Calculated properties

## Hf3ZrO8 [Pmm2], at 4 GPa
MACE-MPA-0+D3(BJ) (machine-learned potential) results
lowest optical phonon at the zone centre (negative if imaginary): 84.38 cm⁻¹

## Ge2SiC [P-6m2], at 1.5 GPa
r2SCAN+D3(BJ) results
lowest optical phonon at the zone centre (negative if imaginary): -203.2 cm⁻¹

## AlPO4 [I-4]
DFT (PBEsol) results
lowest optical phonon at the zone centre (negative if imaginary): 116.6 cm⁻¹

## cinnabar HgTe [P3121], at 3 GPa
DFT (PBEsol) results
lowest optical phonon at the zone centre (negative if imaginary): 30.84 cm⁻¹